When scandium hafnium nitride (Sc₂Hf₃N₄) (C2/m) is calculated with DFT (r2SCAN), the incompressibility is 210 GPa. We ran DFT (r2SCAN) on R-phase TiNi (P3̄) and found that its heat of formation is -0.37 eV atom⁻¹. Experimentally, TiNi (CsCl type, Pm-3m) has a formation enthalpy of -15.9 kcal/mol (298 K). We ran PET-MAD, by classical dynamics at 300 K on intermetallic TiPd₄In₃ (I4/mmm) (temperature: 1200) and found that its coefficient of linear thermal expansion (CLTE) at 300 K from MD simulations using a universal machine-learning potential is 14.7 10⁻⁶/K. When La₃AgSiS₇ (P6₃) is calculated with r2SCAN+rVV10, the incompressibility is 69 GPa. We ran DFT (r2SCAN) on calcium tin oxide (CaSnO₃) (Pnma) and found that its E_f(V_O) at the surface is 2.49 eV. When a (011̄8)-oriented surface of intermetallic MnCo₅Ga₂ (R3̄m) is calculated with DFT (r2SCAN), the WF is 4.68 eV. When chalcopyrite ZnSiSb₂ is calculated with DFT (r2SCAN), the incompressibility is 57 GPa. We ran DFT (r2SCAN) on a (111)-oriented surface of zirconium tin oxide (Zr₃SnO₈) (P4̄3m) and found that its surface formation energy is 1.29 J/m^2. When AgCuCdGeSe₄ (I4̄) is calculated with hybrid DFT (HSE06), the calculated E_gap is 0.82 eV. When gadolinium tungsten oxide (Gd₂WO₆) (P2₁2₁2₁) is calculated with r2SCAN+U, the mean atomic volume is 13.5 Å³ per atom. When Ca3Nb3B12F (P-62m) (no spin) is calculated with DFT (r2SCAN), the calculated E_gap is 0.00 eV. We ran DFT (r2SCAN) on barium lanthanum gold sulfide (BaLaAuS₃) (Cmcm) and found that its incompressibility is 51 GPa.